First-principles data

Compound & Case & Functional & Remark & Result \\
\hline
nonpolar o-phase (Pbcn) HfO2 (100) film with 6 layers of metal ions and vacuum on both sides & 1 oxygen per 30 Å² of each face exchanged for 2 fluorine apiece, indices for lattice parameters 4.9, 5.7 and 5.2 Å & one-shot HSE06 on r²SCAN+rVV10 orbitals and geometries & not checked against measurements; the k-mesh can miss a band edge & ionisation energy (mean of both faces) 9.46 eV; electron affinity (mean of both faces) 2.96 eV; computed band gap (counting any surface states) 6.51 eV \\
T-phase (P42/nmc) Hf0.5Zr0.5O2 (001) film with 6 layers of metal ions and vacuum on both sides & indices defined for lattice constants 3.6, 3.6, 5.2 Å, hafnium and zirconium occupying alternate planes, double-sided adsorption with 3 H2O per side in a 26 Å² cell & HSE06 on r²SCAN+rVV10 geometries & not checked against measurements; the film left that phase as it relaxed, and what it became depends on the search; some molecules are loosely bound and turn easily; sensitive to the arrangement of H; the k-mesh can miss a band edge & ionisation energy (mean of both faces) 7.29 eV; electron affinity (mean of both faces) 1.62 eV; computed band gap (counting any surface states) 5.67 eV \\
free-standing ZrO2 slab (parent phase: monoclinic P21/c, orientation: (011), cation layers: 8) & H2O uptake: 1 per 38 Å² per face & r²SCAN+rVV10 & not checked against measurements; sensitive to the arrangement of H; the k-mesh can miss a band edge & ionisation energy (mean of both faces) 6.18 eV; electron affinity (mean of both faces) 1.90 eV; computed band gap (counting any surface states) 4.28 eV \\
free-standing TiO2(100) thin film (rutile, P42/mnm, 2 cation layers) & adsorbate-free & HSE06 on r²SCAN+rVV10 geometries & not checked against measurements; the film left that phase as it relaxed, and what it became depends on the search; the k-mesh can miss a band edge & ionisation energy (mean of both faces) 9.85 eV; electron affinity (mean of both faces) 4.69 eV; computed band gap (counting any surface states) 5.16 eV \\
a free-standing (-201) film of 6 cation layers cut from β (C2/m) Ga2O3 & indexed on a 12.2 × 3.0 × 5.8 Å cell, 2×1 cell, with 6 H2O taken up on each face per 45 Å² cell & r²SCAN+rVV10 & the same calculation in HSE06 missed its lab check; some molecules are loosely bound and turn easily; sensitive to the arrangement of H; the k-mesh can miss a band edge & ionisation energy (from the bulk band edge, mean of both faces) 7.05 eV \\